| compound | system | theory | remark | result |
|---|---|---|---|---|
| Al in place of one Si atom 3.1 Å below the Si-terminated C54-TiSi2(111) surface | axes a < b < c | BEEF-vdW on rescaled rev-vdW-DF2 geometries | the same calculation in rev-vdW-DF2 missed its lab check on pure metals; the clean surface is partly reconstructed | ΔE_sub (Al from Al(s), Si to Si(s)) 0.20 eV; energy of the impurity at this site relative to the same kind of site 4.4 Å deep (negative means more stable here) -0.10 eV |
| an N dangling bond (backed by two Si and one Ga) near the interface of Si3N4 on the polar faces of Al0.25Ga0.75N | 1.5 Å into the amorphous Si3N4 from interface 1, the metal face, (0001), of Al0.25Ga0.75N against Si3N4, total charge +1, reaction: N-H + H on an anion → bare N + H2 | r2SCAN | one path at one site in one model; more than one step, with one saddle converged; only H's modes are counted; not checked against measurements | ZPE correction to Ea,fwd with ordinary hydrogen (protium) -0.303 eV; ZPE correction to the forward barrier (D) -0.214 eV; ZPE(transition state) − ZPE(final state) for hydrogen -0.110 eV; ZPE(transition state) − ZPE(final state) for deuterium -0.078 eV; reaction-energy shift from zero-point motion for ¹H -0.193 eV; ΔE_ZPE (reaction, D) -0.136 eV |